Calculated properties

crystal; space group; system; theory; remark; result
BaSrBiInSeS4; Cmc21; -; r2SCAN+rVV10; -; magnetic moment 0.00 μ_B/atom
MgGeO3; R3c; (11-20) surface, against: InP; band alignment (HSE06, as a correction to r2SCAN+rVV10); -; "conduction-band discontinuity with respect to InP (HSE06 hybrid functional, lowest-energy surface) -0.13 eV; HSE06 valence band offset (hole barrier) from InP at the most stable surface 3.39 eV; HSE06 min(CBO, VBO) vs. InP -0.13 eV"
Li5ZnNbN4; Pmmn; -; HSE06; -; theoretical minimum direct band gap 4.01 eV
MgZnBe2Se4; I-4; -; r2SCAN+rVV10; -; magnetic moment 0.00 μ_B/atom
SiC; Pbam, orthorhombic; -; r2SCAN; -; decomposition energy ΔEd (compound minus competing phases) 57 meV atom⁻¹
Ga₂Mg₃BaGe₂O₁₀Cl₂; P1̄, triclinic; -; r2SCAN; -; "ρ 4.36 g/cm³; decomposition energy ΔEd (compound minus competing phases) 35 meV atom⁻¹; atomisation energy per atom 5.00 eV per atom"
Rh₄Pd₄Zn₆Te (rhodium palladium zinc telluride); P4mm, tetragonal; (001) surface plane; r2SCAN; -; r2SCAN energy change on adsorption of H₂ without dissociation -0.55 eV
Ta3Mo8N18; Amm2; (102) surface; r2SCAN; -; surface energy 2.42 J/m^2
BaCuGa intermetallic; C2/m, monoclinic; (110) surface plane; r2SCAN; -; surface energy 0.51 J/m^2
LiSrAs (lithium strontium arsenide); P6₃/mmc, hexagonal; -; DD-RSH-CAM with spin-orbit coupling; -; theoretical DD-RSH-CAM minimum direct gap minus fundamental gap 0.11 eV
TiNiSi-type OsNbSi (110) surface; -; -; r2SCAN; -; surface energy 2.74 J/m^2
Ba₆BiAlB₆O₁₈ (32̄1̄2) surface; R3̄, rhombohedral; against: Si; band alignment (HSE06, as a correction to r2SCAN+rVV10); about 0.6 eV less on a face of like energy; "HSE06 valence band offset Ev(Si) − Ev(material) 0.48 eV; min(CBO, VBO) vs. Si (HSE06) 0.48 eV"